{"compound": "trigonal Sr₃ZrTiRuO₉", "space_group": "P3m1", "system": "La_Sr (site 2 of 3), dopant: La, 16.7%", "method": "PBEsol", "remark": "doubtful: the cell's symmetry or starting geometry may have kept it from a lower structure", "doped-site bond distance d_avg, averaged over the 12 nearest neighbours [Å]": 2.785}
{"compound": "dyscrasite (Ag₃Sb)", "space_group": "Pmm2", "system": "Mg_Ag (site 3 of 3), 1/24 substitution", "method": "LDA", "doped-site bond distance d_avg, averaged over the 12 nearest neighbours [Å]": 2.976, "ΔV/V (per-atom volumes) [%]": 0.419}
{"compound": "tetragonal Pt₃Al", "space_group": "P4/mbm", "system": "Zn_Pt (site 1 of 3), dopant: Zn, 4.17%", "method": "r²SCAN", "remark": "doubtful: the cells may differ in a second way, such as a distortion that only some of them made, so their differences needn't come from the stated change", "doped-site bond distance d_avg, averaged over the 12 nearest neighbours [Å]": 2.775}
{"compound": "cubic SrTiO3", "space_group": "Pm-3m", "system": "La substituting for Sr, 1 in 8", "method": "r²SCAN", "remark": "doubtful: the cell's symmetry or starting geometry may have kept it from a lower structure", "doped-site bond distance d_avg, averaged over the 12 nearest neighbours [Å]": 2.723}